First-principles data

Q: What does rVV10 give for C₁₀H₇F₂N₃O in P1̄ (at 1 GPa) (remark: doubtful)?
A: The hole mass (harmonic mean over directions) is 1.988 m_e.

Q: What does r2SCAN+rVV10 give for Nb₉AsO₂₅ in P4/n (uniaxially strained by -3% along [110])?
A: The hole mass (harmonic mean over directions) is 3.050 m_e, the energy relative to the unstrained cell is 8.424 meV/atom and the uniaxial stress, positive in tension is -6.606 GPa.

Q: What does PBEsol give for SrSnO₃ in Imma (biaxial ε∥ = +1%, (100) plane) (remark: doubtful)?
A: The hole mass (harmonic mean over directions) is 1.683 m_e.

Q: What does PBEsol give for ZnAl₄Sb₄Te in R3m?
A: The hole mass (harmonic mean over directions) is 0.198 m_e.

Q: What does PBEsol give for GeSe₂ in Fdd2?
A: The hole mass (harmonic mean over directions) is 3.236 m_e.

Q: What does LDA give for tetragonal WO3 in P4/ncc (remark: doubtful: the cell's symmetry or starting geometry may have kept it from a lower structure)?
A: The hole mass (harmonic mean over directions) is 1.604 m_e.

Q: What does optB88-vdW give for PbZrO₃ in Amm2 (shear strain of +4.5% between the [100] and [010] directions)?
A: The hole mass (harmonic mean over directions) is 0.611 m_e, the energy relative to the unstrained cell is 6.401 meV/atom and the shear stress is 3.088 GPa.

Q: What does HSE06+D3 give for C34H44 in P-1 (at 4.5 GPa) (remark: doubtful)?
A: The hole mass (harmonic mean over directions) is 3.471 m_e.

Task: estimate the PBEsol result for Cd₂Pb₃O₈ in C2/m (at the lattice parameters of Cd₂Sn₃O₈) (remark: doubtful).
Answer: hole mass (harmonic mean over directions) 1.750 m_e

In experiments on GaSe (phase not stated), the hole mass is 0.5 m_e (density-of-states, approximate value, p-type, Hall constant).
Q: What does HLE17 give for gamma-GaSe in R3m (+1.5% uniaxial strain along [11-20], other dimensions held)?
A: The hole mass (harmonic mean over directions) is 0.467 m_e.

Task: estimate the optB88-vdW result for Zn4O3S in I-42m.
Answer: hole mass (harmonic mean over directions) 0.412 m_e

Task: estimate the rVV10 result for CClF₃ in Cmc2₁ (at 3 GPa) (remark: doubtful).
Answer: hole mass (harmonic mean over directions) 2.761 m_e

Task: estimate the r2SCAN result for CsAgO₂ in Pmmm (remark: doubtful).
Answer: hole mass (harmonic mean over directions) 1.949 m_e

Q: What does LDA give for LiBi4Nb3O14 in C2/c (+1.5% shear strain between [001] and [010])?
A: The hole mass (harmonic mean over directions) is 1.271 m_e.

Task: estimate the rVV10 result for C8H6N2O2S4 in P-1 (at 1 GPa).
Answer: hole mass (harmonic mean over directions) 0.620 m_e

Q: What does r2SCAN give for Ca₄Hf₃O₁₀ in I4/mmm (at the lattice parameters of Sr₄Hf₃O₁₀)?
A: The hole mass (harmonic mean over directions) is 1.402 m_e.

Task: estimate the vdW-DF-cx result for MgHgZnSe₃ in P6₃mc (at 6 GPa).
Answer: hole mass (harmonic mean over directions) 0.282 m_e

Task: estimate the BLYP+D3(BJ) result for Li₄Sr₄Bi₃Sb in I4mm (remark: doubtful).
Answer: hole mass (harmonic mean over directions) 0.201 m_e

Q: What does mBJ give for CaSi₂O₅ in C2/c (at the lattice parameters of CaGe₂O₅) (remark: doubtful)?
A: The hole mass (harmonic mean over directions) is 3.332 m_e.

Task: estimate the TASK result for LaSnO₂Br in I4mm.
Answer: hole mass (harmonic mean over directions) 1.555 m_e

Task: estimate the PBEsol+D3(BJ) result for LuI₃ in P6₃/m (shear strain of +5.4% between the [0001] and [112̄0] directions).
Answer: hole mass (harmonic mean over directions) 0.459 m_e

Task: estimate the PBEsol result for K₄Cu₂AsSb in Amm2 (uniaxially strained by -2% along [100]).
Answer: hole mass (harmonic mean over directions) 1.629 m_e

Q: What does r2SCAN give for Ag₃CuSe₂ in R3̄m?
A: The hole mass (harmonic mean over directions) is 0.708 m_e and the energy relative to the R32 structure is 118.5 meV/atom.

Task: estimate the PBEsol result for LiYbO₂ in I4₁/amd (remark: doubtful).
Answer: hole mass (harmonic mean over directions) 0.853 m_e

Q: What does PBEsol give for ZnAlPSe in R3m?
A: The hole mass (harmonic mean over directions) is 0.296 m_e, the shear modulus (Hill average) is 37.39 GPa, the Young's modulus (Hill average) is 96.31 GPa, the elastic constant C11 is 133.4 GPa and the elastic constant C12 is 50.80 GPa.

Q: What does LDA give for Al3GaNPAs2 in Cm (remark: doubtful)?
A: The hole mass (harmonic mean over directions) is 0.259 m_e.

Task: estimate the r2SCAN result for AgRbSn₂O₃ in R3̄m.
Answer: hole mass (harmonic mean over directions) 0.249 m_e and median energy of the optical transitions 4.085 eV

Task: estimate the PBEsol+D3(BJ) result for C₁₈H₁₆N₂O₄ in P1̄ (at 3 GPa) (remark: doubtful).
Answer: hole mass (harmonic mean over directions) 4.849 m_e

Q: What does PBEsol+D3(BJ) give for LuBiK₂F₈ in P4/mmm?
A: The hole mass (harmonic mean over directions) is 2.540 m_e.

Q: What does r2SCAN give for CdCr₂GeO₆ in R3 (remark: doubtful)?
A: The hole mass (harmonic mean over directions) is 3.974 m_e.

Task: estimate the GLLB-SC result for CsKIn₂F₆ in R3.
Answer: hole mass (harmonic mean over directions) 2.242 m_e

Q: What does r2SCAN give for Zn₄S₂SeTe in Aem2 (remark: doubtful)?
A: The hole mass (harmonic mean over directions) is 0.458 m_e.